DFT results

We ran HISS on a H–S defect pair (H_i–S_O) in monoclinic hafnium oxide (P2_1/c, #14) (on the O site with 3 Hf neighbours at a mean 2.08 Å, net spin 0 μB at charge +3 and 1 μB at charge +2) (remark: it has rearranged away from the named sites; a lower electronic state was found; one charge is never the lowest (negative U); such values missed their lab check) and found that its photoluminescence linewidth at 0 K for recombination of a conduction-band electron with the defect in charge state +3 is 0.61 eV.

We ran r2SCAN on a Bi–Au defect pair (Bi_Si–Au_Si) in Si (silicon) (net spin 0 μB at charge 0 and 1 μB at charge -1) (remark: the spin is unsure; such values missed their lab check) and found that its photoluminescence linewidth at 0 K for recombination of a conduction-band electron with the defect in charge state 0 is 0.08 eV and its PL band width W(0 K) for hole capture by the -1 state is 0.07 eV.

When a Mg-vacancy complex (V_C–Mg_C) in cubic diamond (carbon) (net spin 3 μB at charge -1 and 2 μB at charge -2) is calculated with r2SCAN (remark: the spin is unsure; such values missed their lab check), the photoluminescence linewidth at 0 K for recombination of a conduction-band electron with the defect in charge state -1 is 0.20 eV.